a collision-limit estimate on r2SCAN-D4//PBE0-D3(BJ) predicts that the gas-phase reaction Al(NCO)3 → Al(NCO)2 + NCO (remark: not checked against measurements) has a maximum possible log10 k∞ at 200 °C, k∞ in s⁻¹ of -35.8, a maximum possible log10 k∞ at 300 °C, k∞ in s⁻¹ of -26.2 and a maximum possible log10 k∞ at 400 °C, k∞ in s⁻¹ of -19.5.

a collision-limit estimate on ωB97M(2)//PBE0-D3(BJ) gives the gas-phase reaction RhCl → Rh + Cl (remark: not checked against measurements; spin-orbit coupling is treated only roughly; a ground state's spin is unsure) a maximum possible log10 k∞ at 200 °C, k∞ in s⁻¹ of -26.1, a maximum possible log10 k∞ at 300 °C, k∞ in s⁻¹ of -19.0 and a maximum possible log10 k∞ at 400 °C, k∞ in s⁻¹ of -14.0.

a collision-limit estimate on r2SCAN-D4//PBE0-D3(BJ) predicts that the gas-phase reaction [MnCl2]2 → 2 MnCl2 (remark: not checked against measurements; a ground state's spin is unsure) has a maximum possible log10 k∞ at 200 °C, k∞ in s⁻¹ of 2.5, a maximum possible log10 k∞ at 300 °C, k∞ in s⁻¹ of 5.2 and a maximum possible log10 k∞ at 400 °C, k∞ in s⁻¹ of 7.1.

a collision-limit estimate on PBE0-D3(BJ) predicts that the gas-phase reaction La(OH)3 → La(OH)2 + OH (remark: not checked against measurements) has a maximum possible log10 k∞ at 200 °C, k∞ in s⁻¹ of -36.5, a maximum possible log10 k∞ at 300 °C, k∞ in s⁻¹ of -27.1 and a maximum possible log10 k∞ at 400 °C, k∞ in s⁻¹ of -20.5.

a collision-limit estimate on r2SCAN-D4//PBE0-D3(BJ) predicts that the gas-phase reaction HfCl2 → HfCl + Cl (remark: not checked against measurements; spin-orbit coupling is treated only roughly; the program warned about an electronic state) has a maximum possible log10 k∞ at 200 °C, k∞ in s⁻¹ of -42.7, a maximum possible log10 k∞ at 300 °C, k∞ in s⁻¹ of -32.4 and a maximum possible log10 k∞ at 400 °C, k∞ in s⁻¹ of -25.2.

a collision-limit estimate on ωB97M-V//PBE0-D3(BJ) predicts that the gas-phase reaction AlH2(NHMe) → AlH2 + NHMe (remark: not checked against measurements) has a maximum possible log10 k∞ at 200 °C, k∞ in s⁻¹ of -28.9, a maximum possible log10 k∞ at 300 °C, k∞ in s⁻¹ of -20.6 and a maximum possible log10 k∞ at 400 °C, k∞ in s⁻¹ of -14.9.

a collision-limit estimate on CCSD(T)//PBE0-D3(BJ) predicts that the gas-phase reaction GeMe3(iPr) → GeMe3 + iPr (remark: not checked against measurements) has a maximum possible log10 k∞ at 200 °C, k∞ in s⁻¹ of -15.0, a maximum possible log10 k∞ at 300 °C, k∞ in s⁻¹ of -9.0 and a maximum possible log10 k∞ at 400 °C, k∞ in s⁻¹ of -4.7.

a collision-limit estimate on CCSD(T)//PBE0-D3(BJ) predicts that the gas-phase reaction BF(OH)2 → BF(OH) + OH (remark: not checked against measurements) has a maximum possible log10 k∞ at 200 °C, k∞ in s⁻¹ of -49.7, a maximum possible log10 k∞ at 300 °C, k∞ in s⁻¹ of -37.8 and a maximum possible log10 k∞ at 400 °C, k∞ in s⁻¹ of -29.4.

a collision-limit estimate on r2SCAN-D4//PBE0-D3(BJ) predicts that the gas-phase reaction GeEt → Ge + Et (remark: not checked against measurements) has a maximum possible log10 k∞ at 200 °C, k∞ in s⁻¹ of -7.6, a maximum possible log10 k∞ at 300 °C, k∞ in s⁻¹ of -3.4 and a maximum possible log10 k∞ at 400 °C, k∞ in s⁻¹ of -0.5.

a collision-limit estimate on r2SCAN-D4//PBE0-D3(BJ) predicts that the gas-phase reaction ZnCl(NMe2) → ZnCl + NMe2 (remark: not checked against measurements) has a maximum possible log10 k∞ at 200 °C, k∞ in s⁻¹ of -9.6, a maximum possible log10 k∞ at 300 °C, k∞ in s⁻¹ of -4.7 and a maximum possible log10 k∞ at 400 °C, k∞ in s⁻¹ of -1.2.

a collision-limit estimate on r2SCAN-D4//PBE0-D3(BJ) predicts that the gas-phase reaction [InMe2(vinyl)]2 → 2 InMe2(vinyl) (remark: not checked against measurements) has a maximum possible log10 k∞ at 200 °C, k∞ in s⁻¹ of 10.1, a maximum possible log10 k∞ at 300 °C, k∞ in s⁻¹ of 11.8 and a maximum possible log10 k∞ at 400 °C, k∞ in s⁻¹ of 12.9.

a collision-limit estimate on PBE0-D3(BJ) predicts that the gas-phase reaction PdCl2(PMe3)2 → PdCl(PMe3)2 + Cl (remark: not checked against measurements) has a maximum possible log10 k∞ at 200 °C, k∞ in s⁻¹ of -21.9, a maximum possible log10 k∞ at 300 °C, k∞ in s⁻¹ of -15.1 and a maximum possible log10 k∞ at 400 °C, k∞ in s⁻¹ of -10.2.